First-principles data

RPBE//r²SCAN+rVV10 gives the reaction ZrH* + 3 F* → Zr vacancy + ZrHF3(g) at a top Zr atom (originally bonded to 6 F) on (100) face of β-ZrF4 (1.54 nm² cell) (remark: not checked against measurements) an etch product desorption energy of 0.79 eV.
ωB97M-V//r²SCAN+rVV10 gives the reaction Hf(hfac)* + 3 F* → Hf vacancy + HfF3(hfac)(g) at a top Hf atom (originally bonded to 6 F) on HfF4(100) surface (1.52 nm² cell) (remark: not checked against measurements) an etch product desorption energy of 4.38 eV.
HSE06-D3(BJ)//r²SCAN+rVV10 predicts that the reaction Al* + 3 F* → Al vacancy + AlF3(g) at a top Al atom (originally bonded to 2 O and 2 F) on amorphous Al2O3 surface with an F coverage of 7.2 nm⁻² (1.11 nm² cell) (remark: not checked against measurements; one patch of a glass that a learned potential made; the surface is metastable, as it has a lower form) has an etch product desorption energy of 3.21 eV.
RPBE//r²SCAN+rVV10 predicts that the reaction Al(py)* + 3 F* → Al vacancy + AlF3(py)(g) (py = pyridine) at a top Al atom (originally bonded to 5 F) on α-AlF3 (11-20) (1.39 nm² cell) (remark: not checked against measurements) has an etch product desorption energy of 1.72 eV.